Crystal; Symmetry; System; Functional; Mean κL at 300 K (BTE, PBEsol) [W/mK]; Lattice thermal conductivity along the least conductive direction at 300 K (BTE, PBEsol) [W/mK]; PBEsol-BTE phonon thermal conductivity anisotropy factor (maximum/minimum) at T = 300 K; Average phonon linewidth-to-frequency ratio at 300 K from the Boltzmann transport equation with PBEsol [%]; Fraction of lattice thermal conductivity due to wave-like tunneling at 300 K from the Boltzmann transport equation with PBEsol [%]
Li4MgWN4; Pmmn; temperature: 300; Boltzmann equation in PBEsol; 9.71; 7.34; 1.54; 1.5; 4
Zn₂GaSbN₄; Pc, monoclinic; temperature: 300; Boltzmann equation in PBEsol; 53.37; 50.05; 1.15; 0.5; 0.0